First-principles data

We ran r²SCAN on Co2 Hf1 In1 [No. 71] and found that its net magnetic moment μ is 0.29 μB/atom.

We ran r²SCAN on Ba1 Mn1 O6 Sr1 Te1 [No. 216] (remark: not the ground state) and found that its net magnetic moment μ is 0.50 μB/atom.

When ScZrRuCo [F-43m] (on the lattice of ScZrRuIr) is calculated with LDA, the net magnetic moment μ is 0.00 μB/atom.

When Ce1 Pd2 Sb2 Zr1 [No. 12] is calculated with r²SCAN, the net magnetic moment μ is 0.00 μB/atom.

When Cu1 Ga5 O8 [No. 216] is calculated with LDA, the net magnetic moment μ is 0.01 μB/atom.

When Ga1 Mn3 [No. 225] is calculated with LDA (remark: not the ground state), the net magnetic moment μ is 1.60 μB/atom. Experiment gives Ga1 Mn3 (cubic D0_3, Fm-3m) a saturation moment per atom of 0.133 μB (film, 300 K, on V-buffered MgO, possible atomic disorder).

We ran HSE12s on Co4Ga3Ge [P4/mmm] (-0.5% uniaxial strain along [110]) and found that its net magnetic moment μ is 0.96 μB/atom.

When Au1 Cu1 Ti1 [No. 107] is calculated with rev-vdW-DF2, the net magnetic moment μ is 0.11 μB/atom.

We ran BLYP on H1 O2 Pb1 V1 [No. 123] (remark: not the ground state) and found that its net magnetic moment μ is 0.38 μB/atom.

When Mn1 Pt1 Se4 [No. 10] is calculated with r2SCAN+rVV10+SOC (remark: not the ground state), the net magnetic moment μ is 0.51 μB/atom.

We ran PBEsol+SOC on Cd2 Cl1 I5 Mn1 [No. 8] (-3% axial strain in the [100] direction) and found that its net magnetic moment μ is 0.55 μB/atom.

We ran r²SCAN on GdCuO2 [P63/mmc] and found that its net magnetic moment μ is 1.75 μB/atom.

When Fe2 In1 Sc1 [No. 225] is calculated with HSE03, the net magnetic moment μ is 1.32 μB/atom.

When L21 MnFe2Si (-0.8% (110) biaxial strain) is calculated with HSE06, the net magnetic moment μ is 2.28 μB/atom. Experiment gives unstrained MnFe2Si (L2_1, Fm-3m) a saturation moment per atom of 0.6 μB (5 K, bulk, prepared at 900 C).

When Ca1 F6 Mn1 [No. 148] (under uniaxial strain of -4.5% in the [0001] direction, other dimensions fixed) is calculated with r²SCAN, the net magnetic moment μ is 0.38 μB/atom.

When Hf2VSe4Te2 [P3m1] (on the lattice of Hf2SnSe4Te2) is calculated with MGGAC, the net magnetic moment μ is 0.14 μB/atom.